First-principles data

Calculations on B7N4P3 in I-4m2 with mBJ yield a hole mass (harmonic mean over directions) of 0.424 m_e. Calculations on BaAgCuSe2 in Cmme with r2SCAN+D3(BJ) yield a hole mass (harmonic mean over directions) of 0.569 m_e. With PBEsol, we obtain for AlMg2NaSeS3 in Cm, No. 8 (remark: doubtful) a hole mass (harmonic mean over directions) of 1.588 m_e. With LAK, we obtain for Al3Ga2BAs6 in Cm, No. 8 (ε_biax = -1.2% in the (010) plane) a hole mass (harmonic mean over directions) of 0.277 m_e. With HSE06+D3(BJ), we obtain for C6H4BCl3N2Se in C2/m, No. 12 (under 3 GPa pressure) (remark: doubtful) a hole mass (harmonic mean over directions) of 1.754 m_e. Calculations on Mg2Ti2Ir2InAl in P-4m2 (-1% biaxial strain in the (001) plane) with WC yield a hole mass (harmonic mean over directions) of 0.690 m_e. Calculations on CSe2 in P42/mnm, No. 136 (under 6 GPa pressure) with GLLB-SC (remark: doubtful) yield a hole mass (harmonic mean over directions) of 0.448 m_e. Calculations on Sb2Si3S9 in P63/m (+2% biaxial strain in the (0001) plane) with GLLB-SC yield a hole mass (harmonic mean over directions) of 2.355 m_e. With r2SCAN, we obtain for LuSc3C3 in Cc a hole mass (harmonic mean over directions) of 0.187 m_e. Calculations on C18H16N2O4 in P-1, No. 2 (ε_biax = -3% in the (100) plane) with r2SCAN (remark: doubtful) yield a hole mass (harmonic mean over directions) of 4.848 m_e. With r2SCAN, we obtain for LiSrSb in P63/mmc, No. 194 a hole mass (harmonic mean over directions) of 0.245 m_e, a shear modulus (Hill average) of 29.73 GPa, a Young's modulus (Hill average) of 69.81 GPa, an elastic constant C11 of 84.26 GPa and an elastic constant C12 of 14.50 GPa. With r2SCAN+rVV10, we obtain for SnGe6Se3Te4 in R3m, No. 160 (ε_biax = +0.75% in the (0001) plane) a hole mass (harmonic mean over directions) of 1.360 m_e, an energy relative to the unstrained cell of 0.831 meV/atom and a mean in-plane stress, positive in tension of 0.712 GPa. With r2SCAN, we obtain for AlB2N2P in P3m1, No. 156 a hole mass (harmonic mean over directions) of 0.369 m_e. Calculations on C7H5As in Pc, No. 7 with LDA (remark: doubtful) yield a hole mass (harmonic mean over directions) of 2.070 m_e. Calculations on cubic perovskite NbKO3 with HSE06 (remark: doubtful) yield a hole mass (harmonic mean over directions) of 1.383 m_e. With r2SCAN+D3(BJ), we obtain for 1T-PtS2 in P-3m1, No. 164 (ε_biax = +1% in the (10-10) plane) a hole mass (harmonic mean over directions) of 0.503 m_e, an energy relative to the unstrained cell of 1.334 meV/atom and a mean in-plane stress, positive in tension of 1.150 GPa. Calculations on C5H5Cl3Ti in P21/m, No. 11 (under 1.5 GPa pressure) with r2SCAN (remark: doubtful) yield a hole mass (harmonic mean over directions) of 3.926 m_e. With r2SCAN+D3(BJ)-ATM, we obtain for C10H6Se2 in P-1, No. 2 (under 0.5 GPa pressure) a hole mass (harmonic mean over directions) of 1.950 m_e. With r2SCAN, we obtain for Sc6AsN5 in P31m, No. 157 (remark: doubtful) a hole mass (harmonic mean over directions) of 0.815 m_e. With PBEsol, we obtain for Al2BaB2O7 in Cmcm, No. 63 a hole mass (harmonic mean over directions) of 2.194 m_e. Calculations on half-Heusler PtTiGe (applied [001]–[110] shear of +3.6%) with optB88-vdW yield a hole mass (harmonic mean over directions) of 0.647 m_e, an energy relative to the unstrained cell of 5.551 meV/atom and a shear stress of 2.733 GPa. Calculations on Cs3Cl2Br in P-6m2 (+0.8% uniaxial strain along [0001]) with rSCAN (remark: doubtful) yield a hole mass (harmonic mean over directions) of 4.160 m_e. With r2SCAN, we obtain for GeSi5 in C222, No. 21 (ε_biax = +3% in the (001) plane) (remark: doubtful: the gap is so narrow that the bands may be inverted) a hole mass (harmonic mean over directions) of 0.204 m_e. Calculations on TaZrYO6 in P-31c, No. 163 with r2SCAN (remark: doubtful) yield a hole mass (harmonic mean over directions) of 1.615 m_e. Calculations on Na2AuAsS4 in Pmn21, No. 31 (cell parameters taken from AgNa2AsS4) with PBEsol yield a hole mass (harmonic mean over directions) of 1.157 m_e. Calculations on NbScLu2O7 in Cm, No. 8 (cell parameters taken from Lu2AlNbO7) with SCAN yield a hole mass (harmonic mean over directions) of 2.035 m_e. With mTASK, we obtain for CsO2Cl in Cmcm, No. 63 (ε_biax = -1.5% in the (100) plane) a hole mass (harmonic mean over directions) of 2.910 m_e. With r2SCAN+D3(BJ), we obtain for C6NH6Br3 in P21/m, No. 11 (-3% (001) biaxial strain, out-of-plane dimension fixed) (remark: doubtful) a hole mass (harmonic mean over directions) of 2.462 m_e. Calculations on BiLiSi2O6 in R3, No. 146 with SOGGA yield a hole mass (harmonic mean over directions) of 1.158 m_e. Calculations on Na2Ta2Se3S in P3m1 (+1% biaxial strain in the (0001) plane) with PBEsol yield a hole mass (harmonic mean over directions) of 0.693 m_e, an energy relative to the unstrained cell of 1.887 meV/atom and a mean in-plane stress, positive in tension of 1.685 GPa. With rSCAN, we obtain for MgRbAs in P4/nmm, No. 129 (cell parameters taken from RbMgSb) (remark: doubtful) a hole mass (harmonic mean over directions) of 0.865 m_e. Calculations on W2Mo2SSe7 in P3m1 (+1% biaxial strain in the (0001) plane) with rev-vdW-DF2 yield a hole mass (harmonic mean over directions) of 1.088 m_e, an energy relative to the unstrained cell of 2.661 meV/atom and a mean in-plane stress, positive in tension of 2.183 GPa.